Calculated properties

We ran Boltzmann equation in r2SCAN+U on RbCrTiV2O8 (space group Cm) and found that its wave-like tunneling fraction of the lattice thermal conductivity at 300 K from the Boltzmann transport equation with r2SCAN+U is 7.30 % and its r2SCAN+U average phonon linewidth-to-frequency ratio at 300 K is 3.0 %. When silver cadmium titanium telluride (Ag2CdTiTe4) (space group I-42m) is calculated with r²SCAN, the shear modulus of elasticity is 10 GPa and the Young's modulus (Y) is 27 GPa. When RhVO4 (space group I41md) is calculated with r2SCAN+U, the calculated Kane energy E_P of the lowest direct interband transition is 0.00 eV, the calculated absorption onset relative to the band gap is 0.46 eV, the birefringence at 589 nm is 0.914 and the n(589 nm) is 2.81. When K2Se5 (space group Cmcm) is calculated with an independent-particle absorption spectrum (r2SCAN+rVV10, shifted to HSE06's gap), the long-wavelength birefringence in the independent-particle approximation is 0.139, the polarization anisotropy of the absorption onset is 0.31 eV, the zero-frequency IPA refractive index n(0) is 2.99, the high-frequency dielectric constant ε_∞ in the independent-particle approximation is 8.92, the theoretical maximum solar cell efficiency for a film 100 nm thick is 15.4 % and the calculated absorption onset relative to the band gap is 0.41 eV. When intermetallic Mg4RhCu (space group P4/nbm) (spin-orbit: if heavy) is calculated with r²SCAN, the electrical resistivity of a square nanowire 8 nm wide at 300 K (r2SCAN, with any SOC correction) is 33.6 uOhm cm. We ran r²SCAN on a (101)-oriented surface of GeO2 (space group Pbcn) and found that its specific surface energy is 1.46 J/m^2. When cesium thallium gallium telluride (Cs2TlGaTe4) (space group C2/c) (temperature: 300) is calculated with Boltzmann equation in PET-MAD, on a structure that the potential relaxed and DFT didn't, the MLIP-BTE fraction of phonon thermal conductivity arising from intermode tunneling at 300 K is 44.63 %, the relative weight of the four-phonon channel in the scattering of phonons that carry heat, from MLIP-based Boltzmann transport at 300 K is 14.5 %, the phonon MFP at 50% of cumulative κ_L at 300 K from the Boltzmann transport equation with an MLIP is 17.9 nm, the lattice contribution to the a-axis thermal conductivity at 300 K (MLFF + BTE) is 0.24 W/(m K), the lattice thermal conductivity along the b axis at 300 K from the Boltzmann transport equation with a machine-learning potential is 0.23 W/(m K) and the lattice contribution to the c-axis thermal conductivity at 300 K from Boltzmann transport theory with a machine learning potential (MLP) is 0.18 W/(m K). When strontium aluminum oxide (SrAl12O19) (space group P6_3mc) is calculated with r²SCAN, the formation energy is -3.32 eV/atom. When Be2GeN2 (space group Cmc2_1) (temperature: 300) is calculated with Boltzmann equation in PET-MAD, on a structure that the potential relaxed and DFT didn't, the mean LTC at 300 K (phonon Boltzmann equation, machine-learned force field) is 51.54 W/(m K), the lattice contribution to the thermal conductivity at 300 K, maximum over all directions (Boltzmann transport, machine-learnt potential) is 81.46 W/(m K), the κ_L along the lowest-κ direction at 300 K (MLIP, BTE) is 28.12 W/(m K), the max-to-min anisotropy ratio of the phonon thermal conductivity at 300 K from BTE calculations with a machine-learned force field is 2.90, the isotopically pure mean κ_L at 300 K (MLIP, BTE) is 57.24 W/(m K) and the average fractional linewidth Γ/ω at T = 300 K from the phonon BTE with an ML potential is 0.40 %. We ran r²SCAN on magnesium tantalum nitride (MgTa3N4) (space group P6_3/mmc) and found that its calculated energy gap is 0.00 eV. We ran r2SCAN+U on yttrium copper oxide (Y3Cu3O8) (space group P2_1) and found that its maximum local magnetic moment is 0.62 Bohr magnetons, its μ_0M is 0.00 T and its lowest energy among non-FM spin configurations, referenced to FM is -47 meV per magnetic atom. We ran r2SCAN+rVV10 on lead bismuth selenide (Pb12Bi2Se15) (space group Cmcm) and found that its volume per atom is 28.9 Å3/atom. When Cd4MgCeBa3LiAs7 (space group Pm) is calculated with r²SCAN, the crystallographic density D_x is 5.53 g/cc, the decomposition energy (negative if stable) is 39 meV/atom and the energy of cohesion is 3.19 eV/atom. We ran r²SCAN on intermetallic W2Re2Al3 (space group I4/mmm) and found that its shear modulus of elasticity is 132 GPa and its Young's modulus (Y) is 334 GPa. We ran Meep, on r2SCAN on ReB3 (space group P63/mmc) and found that its extinction ratio of the wire grid at 193 nm is 27.9 dB and its WGP transmittance at 193 nm is 28 %. When Ag3LiSi2O6 (space group Pca2_1) is calculated with r2SCAN+rVV10, the formation energy is -1.87 eV/atom.